First-principles data

silicon (Si), Au_{Si}–Mn_{i} center, charge -1, spin 5/2, about C3v symmetry, nucleus: Mn with 9 Si at 2.50 to 2.76 Å and 1 Au at 2.52 Å, part of the defect and with the most spin | hybrid DFT (HSE06) (remark: transition-metal guests' couplings missed their lab check; sensitive to the k-mesh; rough, as it's sensitive to the k-mesh; the orbital term is left out, and may be large) | isotropic ⁵⁵Mn hyperfine coupling a -43.4 MHz | axial ⁵⁵Mn hyperfine coupling b (A∥ = a + 2b) -0.81 MHz
wurtzite GaN [P63mc], Mn on Ga's site next to interstitial F, charge -1, spin 2, about Cs symmetry, nucleus: Mn with 1 F at 1.82 Å and 4 N at 1.95 to 2.08 Å, part of the defect and with the most spin | DD-PBE0 on HSE06 geometries (remark: transition-metal guests' couplings missed their lab check; the orbital term is left out, and may be large) | isotropic ⁵⁵Mn hyperfine coupling a -100 MHz | axial ⁵⁵Mn hyperfine coupling b (A∥ = a + 2b) -30.6 MHz
anatase titania [I41/amd, tetragonal], Mn_{Ti} center, charge -2, spin 5/2, about D2d symmetry, nucleus: Mn with 6 O at 2.05 to 2.19 Å, part of the defect and with the most spin | PBEsol on HSE06 geometries (remark: transition-metal guests' couplings missed their lab check; the orbital term is left out, and may be large) | isotropic ⁵⁵Mn hyperfine coupling a -127 MHz | axial ⁵⁵Mn hyperfine coupling b (A∥ = a + 2b) 2.10 MHz
indium(III) phosphide (InP), Mn_{In} center, charge -1, spin 5/2, about Td symmetry, nucleus: Mn with 4 P at 2.48 Å, part of the defect and with the most spin | r2SCAN on HSE06 geometries (remark: transition-metal guests' couplings missed their lab check; the orbital term is left out, and may be large) | isotropic ⁵⁵Mn hyperfine coupling a -33.4 MHz | axial ⁵⁵Mn hyperfine coupling b (A∥ = a + 2b) 0.00 MHz